1. cubic Si [Fd-3m], interstitial Cr in the core of the full 60° dislocation, Burgers vector 1/2⟨110⟩, line along ⟨110⟩, glide plane (111), core structure: glide set, with a 5/7 ring and its core atoms paired along the line, one defect per 15.4 Å of line: dielectric-dependent r2SCAN hybrid on r2SCAN geometries (remark: the same calculation in r2SCAN missed its lab check) binding energy to the dislocation (positive if they attract, charge +1) 0.59 eV
2. cubic GaAs [F-43m], Zn interstitial at the Ga-core 30° Shockley partial dislocation, Burgers vector 1/6⟨112⟩, line along ⟨110⟩, glide plane (111), core structure: glide set, with its core atoms paired along the line, one defect per 16.0 Å of line: HSE06 on r2SCAN geometries (remark: the same calculation in r2SCAN missed its lab check in Si; the core shifts or is rebuilt, so it depends on the defects' spacing; includes the potential of a charged line, which depends on the cell) binding energy to the dislocation (positive if they attract, charge +2) 1.36 eV
3. cubic SiC [F-43m], V_Si at the Si core of the Lomer edge dislocation, Burgers vector 1/2⟨110⟩, line along ⟨110⟩, glide plane (001), core structure: 5/7 ring, one defect per 12.3 Å of line: HSE06 on r2SCAN geometries (remark: the same calculation in r2SCAN missed its lab check in Si; the crystal between the cell's cores is strongly sheared; a neighbour fills the vacancy at the core or in the bulk) binding energy to the dislocation (positive if they attract, Fermi level at mid-gap, charge +1 at the core and +2 in the bulk) 2.98 eV, binding energy to the dislocation (positive if they attract, charge +2) 2.89 eV, binding energy to the dislocation (positive if they attract, charge +1) 3.29 eV
4. hexagonal GaN [P63mc], Fe replacing Ga at a screw-type threading dislocation with a c-type Burgers vector, [0001] Burgers vector, [0001] line, energetically preferred core among those found, defect–defect distance along the line 10.4 Å: DFT-r2SCAN (remark: this method missed its lab check in Si; an electronic state is unsure) binding energy to the dislocation (positive if they attract, Fermi level 1.02 eV above the valence band) 1.30 eV, binding energy to the dislocation (positive if they attract, Fermi level 2.25 eV above the valence band) 1.29 eV